1. Gd0.875Y0.125VO4 [I41/amd], random alloy: r²SCAN average Gd–O bond length 2.40 Å, average Y–O bond length 2.38 Å
2. ZnSn0.625Ge0.375P2 [I-42d], random alloy: r²SCAN average Sn–P bond length 2.51 Å, average Ge–P bond length 2.36 Å
3. Mg$_x$Zn$_{1-x}$WO$_4$ (x = 0.35) [P2/c, No. 13], random-alloy phase: r²SCAN average Mg–O bond length 2.09 Å, average Zn–O bond length 2.10 Å
4. ZnSi$_x$Ge$_{1-x}$N$_2$ (x = 0.125) [Pna2$_1$, No. 33], random-alloy phase: r²SCAN average Si–N bond length 1.76 Å, average Ge–N bond length 1.86 Å
5. YTi0.625Al0.375O3 [Pnma], random alloy: r2SCAN+U average Ti–O bond length 2.04 Å, average Al–O bond length 1.94 Å
6. Ge(Se$_{1-x}$S$_x$)$_2$ (x = 0.896) [Fdd2, No. 43], random-alloy phase: r2SCAN+rVV10 average Ge–Se bond length 2.35 Å, average Ge–S bond length 2.23 Å
7. Al0.75Hf0.25B2 [P6/mmm], random alloy: r²SCAN average Al–B bond length 2.42 Å, average Hf–B bond length 2.47 Å
8. Ni0.125Mg0.875O [Fm-3m], random alloy: r2SCAN+U average Ni–O bond length 2.11 Å, average Mg–O bond length 2.10 Å
9. Sr$_x$Ag$_{1-x}$O (x = 0.967) [Fm-3m, No. 225], random-alloy phase: r²SCAN average Sr–O bond length 2.57 Å, average Ag–O bond length 2.56 Å
10. YMg$_{1-x}$Zn$_x$ (x = 0.767) [Pm-3m, No. 221], random-alloy phase: r²SCAN average Y–Mg bond length 3.22 Å, average Y–Zn bond length 3.11 Å
11. TiAl$_{1-x}$Ga$_x$ (x = 0.5) [P4/mmm, No. 123], random-alloy phase: r²SCAN average Ti–Al bond length 2.82 Å, average Ti–Ga bond length 2.81 Å, average Al–Al nearest-neighbor distance 2.79 Å, average Al–Ga bond length 2.79 Å, average Ga–Ga nearest-neighbor distance 2.83 Å
12. Al$_{1-x}$Pt$_x$ (x = 0.508) [Fm-3m, No. 225], random-alloy phase: r²SCAN average Al–Al nearest-neighbor distance 2.88 Å, average Al–Pt bond length 2.69 Å, average Pt–Pt nearest-neighbor distance 2.91 Å
13. Mo$_x$Ta$_{1-x}$Se$_2$ (x = 0.5) [P6$_3$/mmc, No. 194], random-alloy phase: r2SCAN+rVV10 average Mo–Se bond length 2.55 Å, average Ta–Se bond length 2.58 Å
14. Y3Ga0.5Al0.5C [Pm-3m], random alloy: r²SCAN average Y–Ga bond length 3.44 Å, average Y–Al bond length 3.45 Å
15. ZrGe$_{1-x}$Si$_x$ (x = 0.75) [Pnma, No. 62], random-alloy phase: r²SCAN average Zr–Ge bond length 2.82 Å, average Zr–Si bond length 2.80 Å, average Ge–Ge nearest-neighbor distance 2.59 Å, average Ge–Si bond length 2.54 Å, average Si–Si nearest-neighbor distance 2.48 Å
16. Mo0.949Sn0.051S2 [R3m], random alloy: r2SCAN+rVV10 average Mo–S bond length 2.41 Å, average Sn–S bond length 2.55 Å
17. La$_2$NiPt$_{0.25}$Mn$_{0.75}$O$_6$ [P2$_1$/c, No. 14], random-alloy phase: r2SCAN+U average Pt–O bond length 2.01 Å, average Mn–O bond length 1.92 Å
18. Ni$_x$Cu$_{1-x}$Nb$_2$O$_6$ (x = 0.917) [Pbcn, No. 60], random-alloy phase: r2SCAN+U average Ni–O bond length 2.07 Å, average Cu–O bond length 2.07 Å
19. Co$_x$Zn$_{1-x}$TiO$_3$ (x = 0.5) [R-3, No. 148], random-alloy phase: r2SCAN+U average Co–O bond length 2.12 Å, average Zn–O bond length 2.13 Å
20. Hf$_x$Zr$_{1-x}$B$_2$ (x = 0.25) [P6/mmm, No. 191], random-alloy phase: r²SCAN average Hf–B bond length 2.53 Å, average Zr–B bond length 2.54 Å
21. ZrZnV [Fd-3m], random alloy: r²SCAN average Zn–Zn nearest-neighbor distance 2.60 Å, average Zn–V bond length 2.66 Å, average V–V nearest-neighbor distance 2.56 Å
22. Cr$_{1-x}$Mo$_x$ (x = 0.5) [Im-3m, No. 229], random-alloy phase: r²SCAN average Cr–Cr nearest-neighbor distance 2.64 Å, average Cr–Mo bond length 2.65 Å, average Mo–Mo nearest-neighbor distance 2.66 Å
23. MgSe$_{1-x}$S$_x$ (x = 0.889) [F-43m, No. 216], random-alloy phase: r2SCAN+rVV10 average Mg–Se bond length 2.54 Å, average Mg–S bond length 2.45 Å
24. VSbO$_5$ [C2/c, No. 15], random-alloy phase: r²SCAN average V–O bond length 1.92 Å, average Sb–O bond length 1.98 Å